DFT results

formula; space group; theory; L* value; redness (a*); colour coordinate b*; colour coordinate C* (CIELAB)
Y3Mg2Ir3Zn; Amm2; r2SCAN meta-GGA; 80; 2; 0.00; 2